1. CNNb<sub>2</sub> [P3m1]: r²SCAN density of states within about 0.2 eV of the Fermi level 0.644 states/eV per atom, mean Fermi velocity 3.857 10⁵ m/s
2. GePd<sub>2</sub> [P6<sub>3</sub>/mmc], at 10 GPa: WC density of states within about 0.2 eV of the Fermi level 0.464 states/eV per atom
3. KN<sub>2</sub>NaPb [P-4m2], [110] axis strained by +1.5%, remaining dimensions unchanged: rev-vdW-DF2 (remark: doubtful) density of states within about 0.2 eV of the Fermi level 0.196 states/eV per atom
4. Al<sub>3</sub>Cu<sub>3</sub>Ni [Cm]: PBE density of states within about 0.2 eV of the Fermi level 0.239 states/eV per atom
5. CCrNRu [R3m]: AM05 density of states within about 0.2 eV of the Fermi level 0.807 states/eV per atom, mean Fermi velocity 1.673 10⁵ m/s, spin polarisation near the Fermi level 48.69 %, largest spin moment on one atom 1.759 μB
6. TaWSe3Te [P3m1]: PBEsol density of states within about 0.2 eV of the Fermi level 0.597 states/eV per atom
7. Co<sub>3</sub>Ir<sub>2</sub>Ni [C2/m]: PBEsol density of states within about 0.2 eV of the Fermi level 1.331 states/eV per atom, spin polarisation near the Fermi level -14.35 %, largest spin moment on one atom 1.547 μB
8. MoRe<sub>2</sub>Ti [Fm-3m]: SCAN density of states within about 0.2 eV of the Fermi level 0.289 states/eV per atom, mean Fermi velocity 4.536 10⁵ m/s